Calculated properties

Q: What does r2SCAN+rVV10 give for a free-standing (-111) film of 5 cation layers cut from monoclinic (P21/c) Hf0.5Zr0.5O2 (Hf and Zr in alternate planes, with 3 HCl taken up on each face per 44 Å² cell) (remark: not checked against measurements)?
A: The average Bader charge per cation in cation layer 1 from each surface, both sides averaged is 2.64 e, the average Bader charge per cation in cation layer 2 from each surface, both sides averaged is 2.66 e and the average Bader charge per cation in cation layer 3 from each surface, both sides averaged is 2.67 e.

Task: estimate the r2SCAN+rVV10 result for a free-standing (11-20)-cut membrane of corundum-structured Al2O3 (R-3c) comprising 6 cationic layers (indexed on a 4.8 × 4.8 × 13.0 Å cell, with 4 H2O taken up on each face per 36 Å² cell) (remark: not checked against measurements; some molecules are loosely bound and turn easily; sensitive to the arrangement of H).
Answer: avg. cation Bader charge, cation layer no. 1 from higher-vacuum-level surface 2.52 e, avg. cation Bader charge, cation layer no. 2 from higher-vacuum-level surface 2.52 e, avg. cation Bader charge, cation layer no. 3 from higher-vacuum-level surface 2.52 e, avg. cation Bader charge, cation layer no. 4 from higher-vacuum-level surface 2.52 e, avg. cation Bader charge, cation layer no. 5 from higher-vacuum-level surface 2.52 e and avg. cation Bader charge, cation layer no. 6 from higher-vacuum-level surface 2.52 e